{"compound": "gallium(III) antimonide", "system": "Rh substituting for Ga (RhGa), chemical potentials referenced to the elemental phases", "method": "HSE06", "remark": "an unsure finite-size correction; a lower state may be missing; a hybrid suits this metal reservoir poorly; not checked against measurements", "midgap formation energy [eV]": 1.08, "favored charge state for the Fermi level at the gap center [e]": 0.00, "defect formation energy ΔH_D,q (q = 0, E_F = E_V) [eV]": 1.08}
{"compound": "rock salt lead(II) selenide", "system": "Ca substituting for Pb (CaPb), chemical potentials referenced to the elemental phases", "method": "r2SCAN+rVV10 with HSE06 band edges", "remark": "not checked against measurements", "midgap formation energy [eV]": -3.19, "favored charge state for the Fermi level at the gap center [e]": 0.00}
{"compound": "ordered Mg0.125Zn0.875Se", "space_group": "No. 216", "system": "As substituting for Mg (AsMg), atomically ordered alloy, each species in equilibrium with its pure elemental phase", "method": "r2SCAN with HSE06 band edges", "remark": "not checked against measurements", "midgap formation energy [eV]": 4.07, "favored charge state for the Fermi level at the gap center [e]": 1}
{"compound": "Zn4SeS3", "space_group": "P-43m", "system": "Bi on Zn's site, an ordered alloy, with the pure elements as reservoirs", "method": "rev-vdW-DF2 with HSE06 band edges", "remark": "not converged with the cell's size; not checked against measurements", "midgap formation energy [eV]": 2.43, "favored charge state for the Fermi level at the gap center [e]": 1}
{"compound": "ordered In0.25Al0.75As", "space_group": "No. 215", "system": "Gd substituting for Al (GdAl), atomically ordered alloy, each species in equilibrium with its pure elemental phase", "method": "HSE06", "remark": "the guest's 4f shell is frozen; not checked against measurements", "midgap formation energy [eV]": -0.34, "favored charge state for the Fermi level at the gap center [e]": 0.00, "defect formation energy ΔH_D,q (q = 0, E_F = E_V) [eV]": -0.34}
{"compound": "orthorhombic antimony(III) sulfide", "system": "Hf substituting for Sb (HfSb), 4c site, 5 sulfur neighbours, average distance 2.70 Å, chemical potentials fixed at the pure-element values", "method": "rev-vdW-DF2 with HSE06 band edges", "remark": "not checked against measurements", "midgap formation energy [eV]": -3.20, "favored charge state for the Fermi level at the gap center [e]": 1}
{"compound": "bixbyite dysprosium(III) oxide", "system": "interstitial Co atom (Co_i), chemical potentials referenced to the elemental phases", "method": "HSE06", "remark": "a lower state may be missing; a hybrid suits this metal reservoir poorly; the guest's 4f shell is frozen; not checked against measurements", "midgap formation energy [eV]": 1.43, "favored charge state for the Fermi level at the gap center [e]": 1, "defect formation energy ΔH_D,q (q = +3, E_F = E_V) [eV]": -4.52, "defect formation energy ΔH_D,q (q = +2, E_F = E_V) [eV]": -3.97, "defect formation energy ΔH_D,q (q = +1, E_F = E_V) [eV]": -1.30, "defect formation energy ΔH_D,q (q = -1, E_F = E_V) [eV]": 8.80}
{"compound": "ordered In0.25Al0.75P", "space_group": "No. 215", "system": "Li substituting for Al (LiAl), atomically ordered alloy, each species in equilibrium with its pure elemental phase", "method": "r2SCAN with HSE06 band edges", "remark": "not checked against measurements", "midgap formation energy [eV]": 1.93, "favored charge state for the Fermi level at the gap center [e]": -2}
{"compound": "rhombohedral bismuth(III) telluride", "system": "interstitial B atom (B_i), chemical potentials referenced to the elemental phases", "method": "HSE06", "remark": "a lower state may be missing; not checked against measurements", "midgap formation energy [eV]": 2.13, "defect formation energy ΔH_D,q (q = +3, E_F = E_V) [eV]": 0.84}
{"compound": "MgZn3Se4", "space_group": "P-43m", "system": "Ge on Se's site, an ordered alloy, with the pure elements as reservoirs", "method": "r2SCAN with HSE06 band edges", "remark": "not checked against measurements", "midgap formation energy [eV]": 4.13, "favored charge state for the Fermi level at the gap center [e]": 0.00}
{"compound": "hexagonal La2O3", "space_group": "P-3m1", "system": "B on La's site, with the pure elements as reservoirs", "method": "HSE06", "remark": "a hybrid suits this metal reservoir poorly; not checked against measurements", "midgap formation energy [eV]": 3.66, "favored charge state for the Fermi level at the gap center [e]": 0.00, "defect formation energy ΔH_D,q (q = +3, E_F = E_V) [eV]": 0.30, "defect formation energy ΔH_D,q (q = +2, E_F = E_V) [eV]": 1.11, "defect formation energy ΔH_D,q (q = 0, E_F = E_V) [eV]": 3.66, "defect formation energy ΔH_D,q (q = -1, E_F = E_V) [eV]": 8.38}
{"compound": "ordered GeSe0.25S0.75", "space_group": "No. 2", "system": "Re substituting for Ge (ReGe), ordered alloy, 2i site coordinated by 2 S and 1 Se, average bond length 2.48 Å, elemental reservoirs", "method": "rev-vdW-DF2 with HSE06 band edges", "remark": "not checked against measurements", "midgap formation energy [eV]": 2.01, "favored charge state for the Fermi level at the gap center [e]": -1}